Formula; Symmetry; Case; Method; Remark; Result
CH3CCHCCH surface species on ScSi(010) with Sc and Si in the topmost layer (axis lengths c < a < b); -; -; r2SCAN+rVV10//rev-vdW-DF2; the same calculation in rev-vdW-DF2 missed its lab check; E_f (vs. CH4(g), H2(g)) 5.96 eV
Al/Sc-terminated Al3Sc(111): AlH2(N(CH3)3)* -> AlH(N(CH3)3)* + H*; -; -; r2SCAN+rVV10//rev-vdW-DF2; the same calculation in rev-vdW-DF2 missed its lab check; activation energy from the adsorbed reactant 0.34 eV
aqueous cleavage of the Ge-O bond of GeH2(GeH3)-OH (a cluster model of germanium) by HF with H3O⁺; -; 3 further explicit waters, etchant at 1 mol/L, its parts already together, associative path; ωB97M-V/C-PCM//B3LYP-D4; "this method missed its lab check; in ωB97M-V/SMD it lies below a neighboring minimum, so is no barrier from that side"; ΔG‡(TS1) vs. separated reactants (Ge–F formation + H transfer, 25 °C) 7.8 kJ mol⁻¹
fcc Cu(111) / 1 atomic plane of rock-salt TiN(001) / fcc Cu(111) junction; -; listed from the bottom up, matched at 5:3:5 surface cells, strained by up to 2.3%, each crystal's close-packed rows turned from the last one's by 14° then 14°, the two leads aligned; DFT-r2SCAN; an idealized interface; "interplanar separation across the lower Cu/TiN interface 2.35 Å; shortest Cu-N contact at the bottom TiN-on-Cu interface 2.15 Å; shortest Cu-Ti contact at the bottom TiN-on-Cu interface 2.50 Å"
Si(111):H; -; neutral Ge atom on Si's site, 1.15 nm² cell; r2SCAN+rVV10; this method missed its lab check; "segregation energy from the eighth atomic layer to the top atomic layer (negative if favourable) 0.12 eV; segregation energy from the eighth atomic layer to the second atomic layer (negative if favourable) 0.00 eV; segregation energy from the eighth atomic layer to the third atomic layer (negative if favourable) 0.00 eV; segregation energy from the eighth atomic layer to the fourth atomic layer (negative if favourable) 0.00 eV"
isolated neutral Li–Pt diatomic system; -; lowest electronic state found, relative to the separate atoms; scalar-relativistic MP2; not checked against measurements; "interaction energy ΔE_int at 0.4 Å 726.2 eV; interaction energy ΔE_int at 0.45 Å 518.6 eV; interaction energy ΔE_int at 0.5 Å 377.4 eV; interaction energy ΔE_int at 0.6 Å 210.2 eV"
H-covered Ge(001)-2×1, with its top layer of Si; -; "band of the twist of SiH2 bonded to two Ge (2 modes per cell) at the reacting site before the step H* + H* → H2(g) (with both atoms from the first of two neighbouring top atoms that aren't dimerised (SiH-H and SiH-H); each site atom also has an outer H), 2.6 nm² cell"; DFT-PBEsol; not checked against measurements; IIR per cell (E ⊥ surface) 0.0 km/mol
hydroxylated m-ZrO2(-111) with 4.5 bridging OH/nm²; -; "tetrakis(dimethylamido)zirconium adsorbed on a full inhibitor layer of bis(dimethylamino)dimethylsilane (bound by SiMe2(NMe2)2 + H* → SiC4H12N* + C2H7N; 2.3 per nm²), less one molecule per cell,, 1.33 nm² cell"; ωB97M-V//r2SCAN+rVV10; not checked against measurements; molecular E_ads, negative for exothermic adsorption -2.36 eV
TiCl2I⁺ + Cl + 2e⁻ channel in electron ionization of gaseous TiCl3I; -; -; B2GP-PLYP-D3(BJ)//ωB97X-D3(BJ); not checked against measurements; 0 K thermochemical threshold energy 12.45 eV
SiH2Br2 on Si-terminated NbSi2(10-12); -; -; rev-vdW-DF2; some starts fell apart, so it may be short-lived; "shortest interfacial Si–Nb bond, adsorbate Si to surface Nb 2.63 Å; d_min(Si_ads-Si_surf) 2.66 Å; shortest interfacial H–Nb bond, adsorbate H to surface Nb 1.90 Å; d_max(Br-Si) within the adsorbate 2.31 Å; d_max(Si-H) within the adsorbate 1.73 Å"
Cl adatom on freestanding monolayer 1T-HfSe2; -; -; rev-vdW-DF2; -; favoured charge state q for EF in the middle of the gap -1 e
perovskite CaTiO3 with 4 Hf for Ti in 8 formula units; -; one quasi-random cell, stress-free, space group P1, pseudocubic axes a ≤ b ≤ c; DFT-PBEsol; "not checked against measurements; includes local shifts around the defects"; "average polar displacement of Ti along a 0.063 Å; mean polar off-centring of titanium along the b axis 0.045 Å; polar displacement parallel to c averaged over titanium sites 0.062 Å"
H diffusion in bulk bcc Mo; -; -; RPBE; the same calculation in r2SCAN missed its lab check; migration barrier of the interstitial H 0.16 eV
amorphous In-Ga-Zn oxide (In:Ga:Zn = 4:1:1); -; "H atom (of a hydroxyl; nearest O at 0.992 and 1.68 Å; its O has Ga at 1.99 Å (which has 5 O), In at 2.23 Å (6 O)) at interstitial H (charge -1; as a hydroxyl; nearest metals Ga at 2.5 Å, In at 2.6 Å, In at 2.7 Å, Ga at 2.8 Å and In at 3.1 Å)"; LAK on r2SCAN geometries; "such values missed their lab check, which had only other elements; a learned potential made the glass; metals trap two of the electrons, and in HSE06 such forms are almost never as stable as charge +1; includes a lasting rearrangement of the glass"; "²H C_Q 0.205 MHz; EFG asymmetry parameter η 0.04"
Si(001)-2×1 surface without adsorbates; -; band of the symmetric Si-H stretch of SiH2 bonded to two Ge (one mode per cell) at the reacting site after the step SiH2(g) → SiH2* (at neighbouring atoms of two dimers in one row (bare Ge and bare Ge)), 2.4 nm² cell; r2SCAN+rVV10; "not checked against measurements; this method's intensities are noisy on Si and Ge, and weak ones by twofold or more; the product may have lower forms"; IIR per cell (E ⊥ surface) 33 km/mol
gaseous GeFCl; -; name: chlorofluorogermylene; r2SCAN-D4//ωB97X-D3(BJ); not checked against measurements; "IE_ad 10.59 eV; vertical electron affinity 0.99 eV; adiabatic electron affinity (EA_a) 1.21 eV; vertical detachment energy (VDE) of the anion 1.40 eV"
gas-phase reaction Rh(hfac)(CO)2 → Rh(CO)2 + hfac; -; hfac: hexafluoroacetylacetonato; r2SCAN-D4//PBE0-D3(BJ); not checked against measurements; enthalpy of bond dissociation at 298 K 435.8 kJ mol⁻¹
gas-phase dissociative electron attachment e⁻ + MgEt2 → MgEt + C2H5⁻; -; -; r2SCAN-D4//ωB97X-D3(BJ); not checked against measurements; 0 K thermochemical threshold energy 2.46 eV
amorphous In-Ga-Zn oxide (In:Ga:Zn = 1:1:2); -; "O atom (bonded to 2 In and 1 Zn; 3.02 Å from the defect) at interstitial H (charge +1; as a hydroxyl; nearest metals Ga at 2.3 Å, Zn at 2.4 Å, Zn at 2.5 Å, Zn at 2.6 Å and In at 3.1 Å)"; HSE06 on r2SCAN geometries; "such values missed their lab check; a learned potential made the glass"; ¹⁷O C_Q 5.31 MHz
polar orthorhombic (Pca21) HfO2 with Zn on 9.38% of the cation sites and compensating vacancies on 4.69% of the O sites; -; stress-free, one quasi-random Hf29Zn3O61 cell, single domain, axis 1 the long one and 3 along the polarization as counted from fluorite; DFT (LDA); not checked against measurements; "second-order elastic constant C11 360 GPa; second-order elastic constant C22 374 GPa; second-order elastic constant C33 370 GPa; second-order elastic constant C23 133 GPa; second-order elastic constant C13 124 GPa; second-order elastic constant C12 153 GPa"
entrance-channel complex of the gas-phase Si(OCH3)3(CH2CH2CH3) + Si(O)(OSiH3)3 → Si(OCH3)3(CH2CHCH3) + Si(OH)(OSiH3)3 reaction; -; "doublet; second reactant: a molecular model of a non-bridging oxygen, which is an Si-O radical; surface modeled: silica"; ωB97M-V//ωB97X-D3(BJ); not checked against measurements; enthalpy change from the free reactants at 298 K -46.5 kJ mol⁻¹
gaseous Re(OH)2; -; name: dihydroxorhenium; ωB97M-V//ωB97X-D3(BJ); not checked against measurements; vertical detachment energy (VDE) of the anion 1.79 eV
Ir(111)-(2×2) with 0.25 ML of O in fcc sites; -; "C atom (bonded to 3 H and C; one of 3 alike) of intact adsorbed AlEt3, coverage 0.98 per nm²"; PBEsol ΔSCF on r2SCAN+rVV10 geometries; "its lab check passed, but had no case like this; at best metastable, as a reacted form is lower"; BE(C 1s) relative to the Fermi edge with single-line experimental calibration 283.37 eV
C; Fd-3m; N on C's site next to Si on C's site, charge -1; DFT-r2SCAN; such values missed their lab check; "C 1s ΔBE (initial state, defective minus perfect crystal, 2-atom average at 1.8 Å from the defect center) -0.14 eV; initial-state shift in C 1s core-electron binding energy (ΔCEBE) from its perfect-crystal value, for a single atom 2.0 Å from the defect center -2.26 eV; initial-state shift in C 1s core-electron binding energy (ΔCEBE) from its perfect-crystal value, for a single atom 2.1 Å from the defect center -3.56 eV; C 1s ΔBE (initial state, defective minus perfect crystal, 2-atom average at 2.3 Å from the defect center) -2.01 eV; C 1s ΔBE (initial state, defective minus perfect crystal, 2-atom average at 2.5 Å from the defect center) -0.88 eV; initial-state shift in C 1s core-electron binding energy (ΔCEBE) from its perfect-crystal value, for a single atom 2.6 Å from the defect center -0.49 eV"
L12 ZnPt3; Pm-3m; -; r2SCAN + Boltzmann transport with electron-phonon scattering; this method missed its lab check on Hall coefficients for a constant mean free path; "ordinary low-field Hall coefficient RH at 295 K (negative for electrons) 0.815 ×10⁻¹⁰ m³/C; phonon-limited μH(295 K) 5.5 cm²/(V s)"
free-standing (100) film of 2 cation layers cut from body-centred tetragonal (P42/mnm) ZnO; -; indexed on a 5.5 × 5.5 × 3.3 Å cell, bare; r2SCAN+rVV10; "not checked against measurements; the k-mesh can miss a band edge"; electron affinity measured from the bulk EC to the mean of the two surface vacuum levels 4.61 eV
SiHOC(CH3)(CHC(CH3)(O))(ads) → SiOC(CH3)(CHC(CH3)(O))(ads) + H(ads) on Ni(111); -; -; r2SCAN+rVV10//rev-vdW-DF2; the same calculation in rev-vdW-DF2 missed its lab check; activation energy from the adsorbed reactant 0.55 eV
RhCl(PF3)2(a) + AlH2(a) → Rh(PF3)2(a) + AlH2Cl(a) on a Rh(111) surface; -; -; harmonic transition-state theory on RPBE//rev-vdW-DF2; a bond is so stretched that an adsorbate may be little more than its pieces; "log10 of the forward rate coefficient in s⁻¹ per surface site at 200 °C, for unit coverages of the reactants 11.4; log10 of the forward rate coefficient in s⁻¹ per surface site at 300 °C, for unit coverages of the reactants 11.7; log10 of the forward rate coefficient in s⁻¹ per surface site at 400 °C, for unit coverages of the reactants 11.8; log10 kb (s⁻¹ per site, unit coverages) at 300 °C 0.1"
3C-silicon carbide; F-43m; point defect Al_C, charge +1, 2 unpaired electrons, no free-carrier scattering, 1e20 defects/cm³, 300 K, relaxation-time approximation; r2SCAN + T-matrix and Boltzmann transport; "this method missed its lab check on dopants that give free carriers; the defect's scattering is probably a little low; leaves out scattering by the defect's spin or reorientation; may not be converged in the phonon mesh; rough, as its electronic state depends on the k-points"; "vibrational frequency below which modes carry 50% of the phonon heat flux 1.9 THz; cutoff phonon mean free path for 50% accumulation of κ_lat 3400 nm"
elementary step CH3C(CH)CHC(CH2)CH3* + * → CH3C(C)CHC(CH2)CH3* + H* on Ru(0001); -; -; harmonic transition-state theory on rev-vdW-DF2; this method missed its lab check on barriers; "log10 kf(200 °C) in s⁻¹ 12.1; log10 kf(300 °C) in s⁻¹ 12.3; log10 kf(400 °C) in s⁻¹ 12.5; log10 kb (s⁻¹ per site, unit coverages) at 300 °C 7.8"
the gas-phase dissociation NbH4 → NbH3 + H; -; -; B2GP-PLYP-D3(BJ)//ωB97X-D3(BJ); "not checked against measurements; a structure keeps a stray imaginary mode"; bond dissociation energy (BDE) at 0 K 2.70 eV
monatomic chlorine adsorbed on the (110) facet of gamma-phase TiAl terminated by aluminum atoms; -; -; rev-vdW-DF2; this method missed its lab check on binding energies; "ΔG_ads (harmonic approximation, 200 °C, 10 Pa) -2.64 eV; ΔG_ads (harmonic approximation, 300 °C, 10 Pa) -2.44 eV; ΔG_ads (harmonic approximation, 400 °C, 10 Pa) -2.24 eV"